First-principles data

r²SCAN run on O2_i molecule in a-In-Ga-Zn-O at an In:Ga:Zn atomic ratio of 2:1:1, mean over sites next to voids (remark: a learned potential made the glass; not checked against measurements, and a related check on crystals missed) finished: transition level ε(0/2-) measured down from the CBM = 0.38 eV, transition level ε(0/-) measured down from the CBM = 0.40 eV, transition level ε(-/2-) measured down from the CBM = 0.36 eV
transition-state theory on PBEsol with r2SCAN+rVV10's prefactor run on isolated Cu adatom on Cu(100) with in-surface Sb at a concentration of 1/4 ML (remark: not checked against measurements; the adatom is metastable, as it's lower once it enters or rearranges the surface; the added element's arrangement is assumed) finished: hopping rate per path in the easiest direction at 25 °C = 84000 s⁻¹, hopping rate per path in the easiest direction at 100 °C = 2.9e+06 s⁻¹, hopping rate per path in the easiest direction at 250 °C = 1.6e+08 s⁻¹, hopping rate per path in the easiest direction at 400 °C = 1.5e+09 s⁻¹
r2SCAN + T-matrix and Boltzmann transport run on wurtzite ZnO [P63mc], Y on Zn's site, charge +1, no free-carrier scattering, 1e20 defects/cm³, averaged over directions (remark: this method missed its lab check on dopants that give free carriers) finished: κ_lat at 300 K with the defects modeled as pure mass disorder = 46.1 W m-1 K-1
r2SCAN + Boltzmann transport with electron-phonon scattering run on NiAs-type LaI (remark: this method missed its lab check on Hall coefficients for a constant mean free path; the structure isn't fully relaxed; without dispersion, so weakly bound layers or chains may lie too far apart; so anisotropic that a polycrystal's value can lie far from the mean) finished: initial slope dρ_H/dB of the ordinary Hall resistivity for B ∥ a at 295 K (negative if electron-like) = -17.5 ×10⁻¹⁰ m³/C, weak-field ordinary Hall constant at 295 K for a c-axis field (positive if hole-like) = -17.1 ×10⁻¹⁰ m³/C, orientation-averaged normal Hall coefficient at 295 K (low field, negative for n-type conduction) = -17.4 ×10⁻¹⁰ m³/C, Hall mobility μH limited by electron-phonon scattering (T = 295 K, from orientationally averaged quantities) = 49 cm²/(V s)